First-principles data

- C26H42Si2 (P-1, no. 2): r2SCAN + spin-orbit coupling spin-orbit-induced spin splitting in the valence band 0.00 meV, valence-band linear Rashba/Dresselhaus spin-splitting coefficient 0.00 eV Å, magnitude of the conduction-band spin splitting 0.00 meV, k-linear conduction-band spin-splitting coefficient 0.00 eV Å
- AgCrP2O7 (P21/c): r2SCAN+U Vzz(Ag) -7.79 ×10²¹ V/m², η of the EFG at Ag 0.33, Vzz(Cr) -0.75 ×10²¹ V/m², η of the EFG at Cr 0.35, magnitude of CQ(Cr) 2.70 MHz, highest-frequency Cr NQR line 1.38 MHz
- FrGdTe2 (R-3m, no. 166): r2SCAN+rVV10 unsigned on-site spin magnetic moment (Gd, w/ SOC) 7.00 Bohr magnetons
- Ni7P3 (R-3, no. 148): r²SCAN Bader partial charge averaged over Ni sites 0.16 e, Bader partial charge averaged over P sites -0.38 e